DFT results

Calculations on Nb$_{6}$Pt$_{3}$CuNi$_{2}$ (space group C2/m) (pressure: 10 GPa) with PBEsol yield a minimum optical phonon frequency ω$_{min}$ at the Γ point (imaginary modes negative) of 92.91 1/cm.
With PBEsol, we obtain for Cs2Cd2SnTe4 (space group C2/m) (-3% uniaxial strain along [100], other dimensions held) a minimum optical phonon frequency ω$_{min}$ at the Γ point (imaginary modes negative) of 36.40 1/cm, an orientationally averaged electronic relative permittivity ε$_{r}$,∞ of 8.473 and a mean long-wavelength refractive index of 2.911.
With vdW-DF3-opt1, we obtain for NaIBr$_{2}$ (space group C2/m) a calculated electronic band gap of 0.90 eV.
With r²SCAN+SOC, we obtain for MgZn$_{4}$SSe$_{4}$ (space group R3m) (pressure: 3 GPa) a calculated electronic band gap of 2.06 eV.